Calculated properties

| formula | symmetry | system | functional | remark | surface energy σ [J/m^2] |
|---|---|---|---|---|---|
| TiTaNbMo3 | Cmm2 | (010) surface, 4.5 Å film | PET-OMat-S (machine-learned potential) | - | 2.3 |
| MgZnSSe | P3m1 | (11-20)-oriented surface, 4.1 Å thick film | DFT (PBE) | - | 0.3 |
| rock-salt PbSe | Fm-3m | (001) surface, 12.4 Å film | PET-MAD-S 1.6 (machine-learned potential) | - | 0.2 |
| iron palladium | R-3m | (11-20)-oriented surface, 6.7 Å thick film | DFT (LDA) | doubtful: it includes the strain energy of another functional's geometry | 2.5 |
| TiClF | P63/mmc | (11-20)-oriented surface, 6.1 Å thick film | DFT (LDA) | - | -0.2 |
| GeSiO4 | P21 | (100) surface, 4.4 Å film | DFT (PBE) | - | 0.4 |
| PbZnS2 | Cm | (010) surface, 7.5 Å film | PET-OMAD-S (machine-learned potential) | doubtful: the cells may differ in a second way, such as a distortion that only some of them made, so their differences needn't come from the stated change | 0.0 |
| rock-salt ZrN | Fm-3m | (110) surface, 9.6 Å film | DFT (PBE) | doubtful: it includes the strain energy of another functional's geometry | 2.5 |
| hafnium zirconium carbide (HfZrC2) | R-3m | (11-20)-oriented surface, 6.6 Å thick film | DFT (PBE) | doubtful: it includes the strain energy of another functional's geometry | 3.4 |
| B2NP | R3m | (11-20)-oriented surface, 8.7 Å thick film | DFT (LDA) | doubtful: it includes the strain energy of another functional's geometry | 0.8 |
| B2Te5 | I4/m | (100)-oriented surface, 7.6 Å thick film | DFT (r2SCAN) | - | 0.2 |
| InGaAsSb | R3m | (11-20)-oriented surface, 6.6 Å thick film | DFT (r2SCAN) | - | 0.4 |